{"compound": "wurtzite AlN with Ti on 4.17% of the cation sites and C on 4.17% of the anion sites", "system": "stress-free, one quasi-random Al46Ti2C2N46 cell, uniform polarization reversal through the layered hexagonal structure", "method": "r2SCAN+rVV10", "average anion displacement during polarization switching, measured against the cations [angstrom]": 1.152, "effective charge of an anion over its travel [e]": -3.03}
{"compound": "Y,Si-codoped polar orthorhombic (Pca2_1) HfO2 with Y on 12.5% and Si on 6.25% of the cation sites and compensating vacancies on 3.12% of the O sites", "system": "0 GPa, one Hf26Y4Si2O62 quasirandom supercell, spatially uniform +P to −P switching, cross-plane oxygen motion through Pbcm", "method": "r2SCAN+rVV10", "remark": "the polar phase is strongly distorted", "average anion displacement during polarization switching, measured against the cations [angstrom]": 0.811, "effective charge of an anion over its travel [e]": -2.01}
{"compound": "polar orthorhombic (Pca21) Hf0.5Zr0.5O2 with Mg on 3.12% of the cation sites and compensating vacancies on 1.56% of the O sites", "system": "(111) film at -1% biaxial strain, one quasi-random Zr16Hf15MgO63 cell, uniform polarization reversal with the polar and spacer layers swapping roles", "method": "r2SCAN+rVV10", "average anion displacement during polarization switching, measured against the cations [angstrom]": 0.560, "effective charge of an anion over its travel [e]": -1.96}
{"compound": "Sn-doped polar orthorhombic (Pca2_1) HfO2 with Sn on 6.25% of the cation sites and uncompensated vacancies on 1.56% of the O sites", "system": "zero external stress, single Hf30Sn2O63 SQS cell, concerted ferroelectric switching via tetragonal geometry", "method": "r2SCAN+rVV10", "remark": "the tetragonal structure is distorted", "average anion displacement during polarization switching, measured against the cations [angstrom]": 0.519, "effective charge of an anion over its travel [e]": -1.99}
{"compound": "polar orthorhombic (Pca21) ZrO2 with Ca on 3.12% of the cation sites and compensating vacancies on 1.56% of the O sites", "system": "(001) film at +1% biaxial strain, one quasi-random Zr31CaO63 cell, uniform polarization reversal with oxygen crossing the cation planes, through Pbcm", "method": "r2SCAN+rVV10", "average anion displacement during polarization switching, measured against the cations [angstrom]": 0.716, "effective charge of an anion over its travel [e]": -2.03}
{"compound": "Ce-doped polar orthorhombic HfO2 (Pca2₁) with Ce on 6.25% of cation sites", "system": "(001)-oriented film at +2% epitaxial strain, biaxial, one Hf30Ce2O64 special quasirandom structure, uniform switching through the Pbcm phase, oxygen ions passing through the cation planes", "method": "r2SCAN+rVV10", "average anion displacement during polarization switching, measured against the cations [angstrom]": 0.736, "effective charge of an anion over its travel [e]": -2.11}
{"compound": "polar orthorhombic (Pca21) ZrO2 with Ca on 3.12% of the cation sites and Mo on 3.12% of the cation sites", "system": "zero stress, single Zr30CaMoO64 SQS cell, homogeneous polarization switching with polar and spacer layers interchanged", "method": "r2SCAN+rVV10", "average anion displacement during polarization switching, measured against the cations [angstrom]": 0.565, "effective charge of an anion over its travel [e]": -1.97}
{"compound": "polar Pca2₁ HfO2 containing Mg on 6.25% of cation sites together with compensating O-site vacancies on 3.12% of O sites", "system": "0 GPa, one Hf30Mg2O62 quasirandom supercell, spatially uniform +P to −P switching, cross-plane oxygen motion through Pbcm", "method": "r2SCAN+rVV10", "average anion displacement during polarization switching, measured against the cations [angstrom]": 0.737, "effective charge of an anion over its travel [e]": -2.01}
{"compound": "polar orthorhombic (Pca21) ZrO2 with Ca on 3.12% of the cation sites and Ta on 6.25% of the cation sites", "system": "stress-free, one quasi-random Zr29Ta2CaO64 cell, uniform polarization reversal through the tetragonal structure", "method": "r2SCAN+rVV10", "average anion displacement during polarization switching, measured against the cations [angstrom]": 0.576, "effective charge of an anion over its travel [e]": -1.97}
{"compound": "polar Pca2₁ Hf0.5Zr0.5O2 containing Sr on 3.12% of cation sites together with compensating O-site vacancies on 1.56% of O sites", "system": "zero external stress, single Zr16Hf15SrO63 SQS cell, concerted ferroelectric switching via tetragonal geometry", "method": "r2SCAN+rVV10", "average anion displacement during polarization switching, measured against the cations [angstrom]": 0.528, "effective charge of an anion over its travel [e]": -1.96}
{"compound": "polar Pca2₁ Hf0.5Zr0.5O2 containing Ba on 3.12% of cation sites together with compensating O-site vacancies on 1.56% of O sites", "system": "0 GPa, one Zr16Hf15BaO63 quasirandom supercell, spatially uniform +P to −P switching, cross-plane oxygen motion through Pbcm", "method": "r2SCAN+rVV10", "average anion displacement during polarization switching, measured against the cations [angstrom]": 0.673, "effective charge of an anion over its travel [e]": -2.04}
{"compound": "Ge-doped polar orthorhombic Hf0.5Zr0.5O2 (Pca2₁) with Ge on 6.25% of cation sites", "system": "(111)-oriented film at 0% epitaxial strain, biaxial, one Hf15Zr15Ge2O64 special quasirandom structure, uniform switching through the Pbcm phase, oxygen ions passing through the cation planes", "method": "r2SCAN+rVV10", "average anion displacement during polarization switching, measured against the cations [angstrom]": 0.787, "effective charge of an anion over its travel [e]": -2.04}